Task: estimate the r²SCAN+rVV10 on rev-vdW-DF2 geometries result for an ordered monolayer of the aminosilane C6H17NSi (O-H* + R-SiMe2(NMe2) → O-SiMe2R* + HNMe2, R = ethyl) on α-quartz SiO2(0001) with 9.7 geminal silanols per nm² (3.25 molecules per nm², 2 per cell) (remark: not checked against measurements).
Answer: grafting energy per molecule from the vapour onto the ungrafted surface (favourable when negative) -0.50 eV

Task: estimate the ωB97M-V/SMD//B3LYP-D4 with no outer waters result for the aqueous equilibrium [Al(H2O)6]³⁺ + C4H4O6²⁻ ⇌ [Al(C4H4O6)(H2O)4]⁺ + 2 H2O (ligand, in any protonation state: L-tartrate) (remark: this method missed its lab check; the method's mean absolute error on like measurements is 8.1 log units).
Answer: log₁₀ K_bind (25 °C) 19.7 and standard Gibbs free energy change for the reaction at 25 °C -112.2 kJ/mol

Q: What does RPBE//rev-vdW-DF2 give for an adlayer of NiCp on Ni-terminated δ-Ni2Si(100) (axes b < a < c) (supercell area of 1.05 nm²) (remark: not checked against measurements; lies above a mixture of thinner and denser layers in rev-vdW-DF2)?
A: The average formation energy per adsorbate at a coverage of 2.9 nm⁻², relative to bulk Ni and gas-phase CH4 and H2 is 6.42 eV.

Task: estimate the HSE06 result for an O vacancy holding one H (charge 0; as H on metal; the missing O was bonded to 2 Ga and 1 Zn; nearest metals Ga at 1.9 Å, Zn at 1.9 Å, Ga at 2.5 Å, Ga at 3.2 Å and In at 3.4 Å) in amorphous InGaZnO_x (In/Ga/Zn molar ratio 1/3/2) (remark: not checked against measurements; a learned potential made the glass).
Answer: E(q) − [E(q+1) + E(q−1)]/2 (positive means charge state q is never stable) 1.04 eV

Q: What does r²SCAN with a full core hole give for an O atom (neighbours Ga at 1.86 Å (which has 5 O), Ga at 1.88 Å (4 O), In at 2.31 Å (4 O), In at 2.42 Å (6 O); 3.77 Å from the defect) at an O vacancy (charge 0; the missing O was bonded to 3 In and 1 Zn; nearest metals In at 1.7 Å, Zn at 1.7 Å, In at 2.3 Å, In at 2.6 Å and Ga at 3.6 Å) in InGaZnO4 (amorphous) (remark: such values missed their lab check; a learned potential made the glass)?
A: The shift in the O K-edge absorption threshold with respect to the same atom without the defect is -0.06 eV and the O K-edge XAS centroid shift vs. the same atom in the defect-free structure is -0.13 eV.

Q: What does PBEsol on r²SCAN+rVV10 geometries give for a free-standing HfO2 slab (parent phase: polar orthorhombic Pca21, orientation: (011), cation layers: 8) (polar axis ∥ c, surface O-to-F exchange (2 F per O) at a coverage of 3 exchanged O per 37 Å² on each face) (remark: not checked against measurements; includes the effect of the field from its faces' net charge)?
A: The slab excess energy over the bulk crystal and isolated HF and H2O at 0 K, divided by the combined area of both faces is -0.584 J/m^2 and the excess energy over the bulk monoclinic (P21/c) polymorph and free HF and H2O molecules at 0 K is -109.3 meV per cation.

Task: estimate the r²SCAN+rVV10 result for the Pt(111)/wz-Al0.67Sc0.33N(0001)/Pt(111) heterostructure under short-circuit conditions (monodomain layer 16 cation planes thick, lower-fraction cation ordered into zigzag chains, abrupt junctions, fcc Pt strained to be commensurate with the layer, plane index rising toward the interface P points to) (remark: not checked against measurements).
Answer: average cation Bader charge in cation layer 1 2.23 e, average cation Bader charge in cation layer 2 2.23 e, average cation Bader charge in cation layer 3 2.23 e, average cation Bader charge in cation layer 4 2.23 e, average cation Bader charge in cation layer 5 2.23 e and average cation Bader charge in cation layer 6 2.23 e

Task: estimate the harmonic transition-state theory on rev-vdW-DF2 result for the reaction TiCl* + H* → Ti* + HCl* on Si-terminated C54-TiSi2(111) (remark: this method missed its lab check on barriers).
Answer: log₁₀(k1/s⁻¹), forward step, per site with θ = 1 for each adsorbed reactant, T = 200 °C -10.6, log₁₀(k1/s⁻¹), forward step, per site with θ = 1 for each adsorbed reactant, T = 300 °C -6.5, log₁₀(k1/s⁻¹), forward step, per site with θ = 1 for each adsorbed reactant, T = 400 °C -3.6 and common logarithm of the rate constant of the back reaction in s⁻¹ per site, at 300 °C and unit coverages 11.6

Q: What does r2SCAN give for the P21/c monoclinic phase of ZrO2 with Al dopants on 12.5% of cation sites and Mo co-dopants on 6.25% (stress-free, Zr26Al4Mo2O64 SQS supercell, one configuration) (remark: not checked against measurements; the monoclinic phase is strongly distorted)?
A: The theoretical Eg (counting any defect levels) is 2.4 eV.

Task: estimate the optB88-vdW//rev-vdW-DF2 result for the reaction IrH(CO)* → Ir(CO)* + H* on Ir(111) (remark: this method puts whole depositions too far uphill).
Answer: surface reaction energy ΔE, each adsorbate in its own cell 0.13 eV

Q: What does r2SCAN give for fcc Rh(100) with one adsorbed Rh atom per cell (cell cross-section parallel to the surface: 116 Å²) (remark: not checked against measurements)?
A: The fraction of reflected electrons with conserved in-plane wavevector is 0.73 and the interband share of electron reflection is 0.32.

Task: estimate the transition-state theory on rev-vdW-DF2//r²SCAN+rVV10 result for the reaction HfCp(NMe2)3 → Hf(NMe2)3* + C5H5* (HfCp(NMe2)3 = (cyclopentadienyl)tris(dimethylamido)hafnium) on Ru(0001), with a full layer of H in fcc hollows (1.01 nm² cell, gas at 10 Pa) (remark: this method missed its lab check on sticking probabilities; a lower, reacted state exists; another reaction may be faster; crowded by its periodic images; with estimated vibrations).
Answer: lg(k/s⁻¹) for the reaction starting from the adsorbed state, 250 °C -4.2

Task: estimate the LAK on r²SCAN geometries result for c-Si (Fd-3m) at a substitutional Al doping level of 3.9×10²⁰ cm⁻³ (atomic fraction 0.781%) (periodic charge-neutral doping, pristine r2SCAN lattice constants, SOC not included) (remark: not checked against measurements).
Answer: band velocity renormalization v/v_undoped at the Fermi surface (corrected for Brillouin-zone folding) 0.94, spectral weight of the band crossing EF after unfolding 86 %, site-projected band weight on Al (Fermi surface) 3.4 % and contribution of the replaced host atom to the band at the Fermi surface before doping 0.8 %

Q: What does r²SCAN+rVV10 give for the etch step *NH + HF(g) → F (on 1 Ga) + *NH-H (HF splitting its H-F bond) on GaN(10-10) with all outermost Ga and N atoms singly capped by F and H respectively (cell area 0.99 nm²)?
A: The ΔZPE‡ (relative to the adsorbed state) is -0.10 eV, the zero-point energy correction to the TS energy with respect to the isolated reactants is -0.01 eV, the ZPE correction to E_ads (before reaction) is 0.08 eV and the zero-point term in the energy of reaction, referenced to the separated reactants is 0.12 eV.

Q: What does HSE06-D3(BJ)//r²SCAN+rVV10 give for the reaction PH2* → PH* + H* (decomposition of an adsorbed fragment; the group's H moves to a surface Si atom that is two bonds from its site, and its P atom bonds to a surface Ge atom that is two bonds from its site) at the two atoms of one dimer (Si-PH2 and Si-H) on otherwise clean Si(001)-2×1 with one Ge atom occupying the closest equivalent top site that is not bonded to the site (2.36 nm² supercell) (remark: r2SCAN+rVV10 missed its lab check on barriers; a bare dimer is flat rather than buckled in some state; a spin crossing wasn't calculated; its electronic state is in doubt)?
A: The backward reaction barrier is 0.97 eV.

Q: What does rev-vdW-DF2 give for SiClN(C(CH3)(NCH3))(CH3)* on CoSi(100) (Co/Si termination) (remark: this method missed its lab check)?
A: The E_f vs. CH4(g), NH3(g), SiH4(g), HCl(g) and H2(g) is 1.22 eV.

Task: estimate the r2SCAN result for a freestanding NW (wire axis ∥ [100], D = 0.48 nm) of IrAl in Pm-3m, cubic (wire stoichiometry Al2Ir2, 4 atoms in the 1D unit cell) (remark: magnetic here, unlike the bulk, perhaps spuriously).
Answer: largest atomic moment, m_max 0.47 μ_B, algebraically smallest magnetic moment on any atom (largest moment defined as positive) -0.02 μ_B and sum of local magnetic moments per 4-atom cell 0.90 μ_B

Task: estimate the r²SCAN with HSE06 band edges result for boron substituting for nitrogen in α-Si3N4 in P31c, trigonal (at the 2a Wyckoff position with 3 Si nearest neighbours, average distance 1.73 Å) (remark: a charge may not be stable; the carriers may be the host's own; the host's gap may be too narrow).
Answer: (2+/+) level relative to the valence band maximum 0.13 eV and (2+/+) level's depth below the conduction band minimum 6.00 eV

Q: What does ωB97M-V//ωB97X-D3(BJ) give for gaseous YOF (name: fluorooxoyttrium)?
A: The Y 5s component of the MO hosting the attached electron after geometry relaxation of the anion is 61 %, the Y 4d component of the MO hosting the attached electron after geometry relaxation of the anion is 6 %, the share of the attached electron's orbital in the relaxed anion not accounted for by the isolated atoms' occupied shells is 30 % and the r_rms of the extra electron's orbital in the relaxed anion is 2.7 Å.

Task: estimate the HSE06 result for gallium substituting for magnesium in MgO (most stable configuration of each charge state) (remark: not checked against measurements).
Answer: one third of the trace of the isotropic elastic dipole tensor, Tr(P)/3, in the -1 charge state with the Fermi energy at the valence-band edge (positive if the defect expands the lattice) 15.3 eV

Task: estimate the ωB97M-V//ωB97X-D3(BJ) result for gaseous Pd(hfac)2 (name: bis(hexafluoroacetylacetonato)palladium).
Answer: Pd 4d component of the MO hosting the attached electron after geometry relaxation of the anion 64 %, O 2p component of the MO hosting the attached electron after geometry relaxation of the anion 26 % and r_rms of the extra electron's orbital in the relaxed anion 1.7 Å

Task: estimate the CCSD(T)//ωB97X-D3(BJ) result for the gas-phase DEA channel BCl(OH)2 + e⁻ → BCl(OH) + OH⁻ (remark: not checked against measurements).
Answer: thermochemical threshold Eth(0 K) 4.51 eV

Q: What does optB88-vdW//rev-vdW-DF2 give for the surface reaction SiH4* + Cl* → SiH3* + HCl* on the Si-terminated TaSi2(10-12) surface (remark: the same calculation in rev-vdW-DF2 missed its lab check; only an estimate, as no saddle converged)?
A: The energy barrier measured from the isolated adsorbed reactants is 1.66 eV.

Task: estimate the B2GP-PLYP-D3(BJ)//ωB97X-D3(BJ) result for the gas-phase dissociative electron attachment e⁻ + Cu(hfac) → Cu⁻ + hfac (hfac: hexafluoroacetylacetonato) (remark: not checked against measurements).
Answer: thermochemical threshold Eth(0 K) 2.88 eV